Within Boltzmann equation in r2SCAN, CaPt3O6 (Cmmm) (temperature: 300) is found to have a mean lattice thermal conductivity at 300 K by the Boltzmann equation in r2SCAN of 42.63 W/(m K), a lattice thermal conductivity in its worst direction at 300 K by the Boltzmann equation in r2SCAN of 35.40 W/(m K), a ratio of the best direction's lattice thermal conductivity to the worst's at 300 K by the Boltzmann equation in r2SCAN of 1.42, a mean width of the phonons, as a share of their frequency, at 300 K by the Boltzmann equation in r2SCAN of 0.60 % and a share of the lattice thermal conductivity that is tunnelling between modes at 300 K by the Boltzmann equation in r2SCAN of 0.00 %.
Within r2SCAN, from the optical spectrum, Mg₄Pd₃Cu (Im3̄m) is found to have a plasma energy of the free electrons of 6.61 eV.
Within r2SCAN+D4, the Al₂C (011̄2) surface (R3̄m) is found to have a surface energy of 1.2 J/m2.
Within r2SCAN, Al₄Ge₃O₁₂ (C2/m) is found to have an energy of formation of -2.6 eV/atom.